First-principles data

* hydroxylated α-cristobalite SiO2(101) (single silanols, 4.9 OH/nm²), O atom (in H3O3Si; bonded to H and O; accepting an H bond from O, donating an H bond to O) of the adsorbed product of the step O-SiH3* + O3 → O-SiH2(OOOH)* (earlier: SiH3(NiPr2) binds at O-H and loses NiPr2 as HNiPr2), coverage 0.61 per nm²: r2SCAN ΔSCF on r2SCAN+rVV10 geometries (remark: not checked against measurements; the product may have lower forms; less sure, as electrons probably drifted into a level that the hole pulls down) core-level O 1s binding-energy shift (relative to O bonded to O in gaseous O3) -2.09 eV, final-state (screening) part of the O 1s shift (relative to O bonded to O in gaseous O3) -1.21 eV
* a-In-Ga-O (cation ratio In:Ga = 1:2), O atom (neighbours Ga at 1.81 Å (which has 5 O), Ga at 1.87 Å (5 O), In at 2.05 Å (7 O)), defect-free, quenched sample 1: LAK ΔSCF on r2SCAN geometries (remark: not checked against measurements; a learned potential made the glass) core-level O 1s binding-energy shift (relative to its element's mean in the defect-free film) -0.24 eV